DFT results

Task: estimate the harmonic transition-state theory on r2SCAN+rVV10//rev-vdW-DF2 result for COH* → OH* + C* on Hf/N-terminated HfN(100) (remark: the same calculation in rev-vdW-DF2 missed its lab check on barriers).
Answer: log10 k_fwd (s⁻¹) at 200 °C 12.5, log10 k_fwd (s⁻¹) at 300 °C 12.6, log10 k_fwd (s⁻¹) at 400 °C 12.6 and base-10 logarithm of the per-site reverse rate constant in s⁻¹ at 300 °C and unit coverages -6.9

Q: What does harmonic transition-state theory on rev-vdW-DF2 give for the loss of one H atom from adsorbed HCHO to the Rh(111) surface, leaving HCO* and H*, at a fluorine precoverage of 11.9 atoms per nm² (supercell area of 1.01 nm²) (remark: this method missed its lab check on clean surfaces' barriers; the barrier may be too high, as the path starts above the reactants' lowest state; only an estimate, as no saddle converged)?
A: The log10 k_fwd (s⁻¹) at 200 °C is -0.2, the log10 k_fwd (s⁻¹) at 300 °C is 2.1 and the log10 k_fwd (s⁻¹) at 400 °C is 3.8.

Task: estimate the harmonic transition-state theory on optB88-vdW//rev-vdW-DF2 result for the surface step AlH3(N(CH3)3)* → AlH2(N(CH3)3)* + H* on the Al/Ru-terminated RuAl(110) surface (remark: the same calculation in rev-vdW-DF2 missed its lab check on barriers; it probably has a faster way to split).
Answer: log10 k_fwd (s⁻¹) at 200 °C 12.7, log10 k_fwd (s⁻¹) at 300 °C 12.8, log10 k_fwd (s⁻¹) at 400 °C 12.9, base-10 logarithm of the per-site reverse rate constant in s⁻¹ at 300 °C and unit coverages 10.8 and log₁₀ of the surface reaction probability per collision from the gas phase at 300 °C 0.0

Q: What does harmonic transition-state theory on r2SCAN+rVV10//rev-vdW-DF2 give for the loss of one H atom from adsorbed CH3OH to the Mo(321) surface, leaving CH3O* and H*, at a bromine precoverage of 6.3 atoms per nm² (supercell area of 1.11 nm²) (remark: the same calculation in rev-vdW-DF2 missed its lab check on clean surfaces' barriers)?
A: The log10 k_fwd (s⁻¹) at 200 °C is 10.7, the log10 k_fwd (s⁻¹) at 300 °C is 11.1, the log10 k_fwd (s⁻¹) at 400 °C is 11.4 and the base-10 logarithm of the per-site reverse rate constant in s⁻¹ at 300 °C and unit coverages is -2.6.

Task: estimate the harmonic transition-state theory on rev-vdW-DF2 result for CH3CH2CH2_ads → CH3CH2CH_ads + H_ads on aluminum-terminated Ni2Al3(10-11) (remark: this method missed its lab check on barriers).
Answer: log10 k_fwd (s⁻¹) at 200 °C -0.7, log10 k_fwd (s⁻¹) at 300 °C 1.7, log10 k_fwd (s⁻¹) at 400 °C 3.3 and base-10 logarithm of the per-site reverse rate constant in s⁻¹ at 300 °C and unit coverages 1.0

Task: estimate the harmonic transition-state theory on RPBE//rev-vdW-DF2 result for NH3(ad) → NH2(ad) + H(ad) on Cp/Ir(111) (Cp precoverage 1.9 × 10¹⁴ cm⁻²) (supercell area of 1.61 nm²) (remark: the layer has a lower arrangement that the search missed).
Answer: log10 k_fwd (s⁻¹) at 200 °C 1.9, log10 k_fwd (s⁻¹) at 300 °C 3.7 and log10 k_fwd (s⁻¹) at 400 °C 5.1

Q: What does harmonic transition-state theory on rev-vdW-DF2 give for the reaction Ru(C6H6)(chd)* → Ru(cyclo[CH2CHCHCHCHCH])(C6H6)* + H* on Ru(10-15) (chd: 1,3-cyclohexadiene) (remark: this method missed its lab check on barriers; an adsorbate's ring lies on the surface, and has nearly left its metal; DFT didn't follow the whole path)?
A: The log10 k_fwd (s⁻¹) at 200 °C is 8.7, the log10 k_fwd (s⁻¹) at 300 °C is 9.4, the log10 k_fwd (s⁻¹) at 400 °C is 9.9 and the base-10 logarithm of the per-site reverse rate constant in s⁻¹ at 300 °C and unit coverages is -9.1.

Q: What does harmonic transition-state theory on RPBE//rev-vdW-DF2 give for the reaction Ni(iPr-amd)2* → Ni(CH3CH(CH3)NC(CH2)NCH(CH3)CH3)(iPr-amd)* + H* on Ni/Si-terminated NiSi(111) precovered with 3.9 Cl per nm² (1.54 nm² cell, iPr-amd: N,N'-diisopropylacetamidinate) (remark: the surface itself rearranges; the layer rearranges into a higher form than its reference, and a lower one may exist; an adsorbed state may be short-lived; the saddle has no imaginary mode on a rigid slab; the search may have missed a lower arrangement of the layer; may be too fast, as any rise to the separated fragments isn't counted; the reactant is unbound in this method, so this means little)?
A: The log10 k_fwd (s⁻¹) at 200 °C is -4.5, the log10 k_fwd (s⁻¹) at 300 °C is -1.6 and the log10 k_fwd (s⁻¹) at 400 °C is 0.5.

Task: estimate the harmonic transition-state theory on RPBE//rev-vdW-DF2 result for the reaction Zr(N(CH3)2)3(Cp)* → Zr(CH3NCH2)(N(CH3)2)2(Cp)* + H* on Al-terminated D023-ZrAl3(110) (remark: the reactant is unbound in this method, so this means little).
Answer: log10 k_fwd (s⁻¹) at 200 °C 1.8, log10 k_fwd (s⁻¹) at 300 °C 3.5 and log10 k_fwd (s⁻¹) at 400 °C 4.7

Task: estimate the harmonic transition-state theory on rev-vdW-DF2 result for Co(CO)3(NO)* → Co(CO)3* + NO* on CoSi2(111) with Si termination and a CO precoverage of 3.6 per nm² (supercell area of 1.12 nm²) (remark: this method missed its lab check on clean surfaces' barriers; the path may rise further; only an estimate, as no saddle converged; may be too fast, as any rise to the separated fragments isn't counted).
Answer: log10 k_fwd (s⁻¹) at 200 °C 2.2, log10 k_fwd (s⁻¹) at 300 °C 4.1 and log10 k_fwd (s⁻¹) at 400 °C 5.3

Task: estimate the harmonic transition-state theory on r2SCAN+rVV10//rev-vdW-DF2 result for Ti(C6H6)2* splitting into Ti(C6H6)* and C6H6* on the (111) facet of C54-TiSi2, Si-terminated, with 8.8 Cl per nm² preadsorbed (supercell area of 1.82 nm²) (remark: the same calculation in rev-vdW-DF2 missed its lab check on clean surfaces' barriers; the surface itself rearranges; an adsorbed state may be short-lived; the layer has a lower arrangement that the search missed; the barrier may be far too high, as the path may not begin at the reactant's lowest pose; the layer rearranges into a higher form than its reference, and a lower one may exist; may include a further rebuilding of the surface; DFT didn't follow the whole path; may be too fast, as any rise to the separated fragments isn't counted).
Answer: log10 k_fwd (s⁻¹) at 200 °C 9.6, log10 k_fwd (s⁻¹) at 300 °C 10.1 and log10 k_fwd (s⁻¹) at 400 °C 10.5

Q: What does harmonic transition-state theory on RPBE//rev-vdW-DF2 give for the reaction CO* → C* + O* on Si-terminated HfSi(210) (axes b < c < a) (remark: the surface itself rearranges)?
A: The log10 k_fwd (s⁻¹) at 200 °C is -6.5, the log10 k_fwd (s⁻¹) at 300 °C is -3.1, the log10 k_fwd (s⁻¹) at 400 °C is -0.8, the base-10 logarithm of the per-site reverse rate constant in s⁻¹ at 300 °C and unit coverages is -8.5 and the log₁₀ of the surface reaction probability per collision from the gas phase at 300 °C is -12.7.

Task: estimate the harmonic transition-state theory on r2SCAN+rVV10//rev-vdW-DF2 result for the reaction AlI3* → AlI2* + I* on Al/Cu-terminated θ-CuAl2(101) (remark: the same calculation in rev-vdW-DF2 missed its lab check on barriers).
Answer: log10 k_fwd (s⁻¹) at 200 °C 12.5, log10 k_fwd (s⁻¹) at 300 °C 12.4, log10 k_fwd (s⁻¹) at 400 °C 12.4, base-10 logarithm of the per-site reverse rate constant in s⁻¹ at 300 °C and unit coverages 11.2 and log₁₀ of the surface reaction probability per collision from the gas phase at 300 °C 0.0

Q: What does harmonic transition-state theory on RPBE//rev-vdW-DF2 give for the reaction AlH3(N(CH3)3)* → AlH2(N(CH3)3)* + H* on Al-terminated γ-TiAl(110) precovered with 8.8 Cl per nm² (supercell area of 1.37 nm²) (remark: the surface itself rearranges; the layer rearranges into a lower form than its reference; an adsorbed state may be short-lived; it may split as it lands; the layer has a lower arrangement that the search missed; counts from the reactant's rearranged layer; the search may have missed a lower arrangement of the layer; may include a further rebuilding of the surface; the layer is metastable; no saddle, as the path falls straight to the products; may be too fast, as any rise to the separated fragments isn't counted)?
A: The log10 k_fwd (s⁻¹) at 200 °C is 5.9, the log10 k_fwd (s⁻¹) at 300 °C is 7.0 and the log10 k_fwd (s⁻¹) at 400 °C is 7.7.

Task: estimate the harmonic transition-state theory on rev-vdW-DF2 result for the reaction CHCNH* → CCNH* + H* on Pt(111) (remark: this method missed its lab check on barriers).
Answer: log10 k_fwd (s⁻¹) at 200 °C 5.5, log10 k_fwd (s⁻¹) at 300 °C 6.9, log10 k_fwd (s⁻¹) at 400 °C 7.9 and base-10 logarithm of the per-site reverse rate constant in s⁻¹ at 300 °C and unit coverages 6.5

Q: What does harmonic transition-state theory on optB88-vdW//rev-vdW-DF2 give for CH2C(CH2)NH2_ads → CH2C(CH2)NH_ads + H_ads on aluminum-terminated NiAl(100) (remark: the same calculation in rev-vdW-DF2 missed its lab check on barriers)?
A: The log10 k_fwd (s⁻¹) at 200 °C is 5.4, the log10 k_fwd (s⁻¹) at 300 °C is 6.7, the log10 k_fwd (s⁻¹) at 400 °C is 7.5 and the base-10 logarithm of the per-site reverse rate constant in s⁻¹ at 300 °C and unit coverages is -4.2.